{"formula": "tungsten rhenium silicide W5ReSi", "sg": "P4/nmm, tetragonal", "xc": "r2SCAN", "shear modulus of elasticity [GPa]": 165, "Young's modulus [GPa]": 421}
{"formula": "TaLiTeO6", "sg": "P4_2nm, tetragonal", "xc": "r2SCAN", "shear modulus of elasticity [GPa]": 82, "Young's modulus [GPa]": 207}